1. hexagonal MgZrTe2 (space group #194): AM05 theoretical smallest direct gap 0.373 eV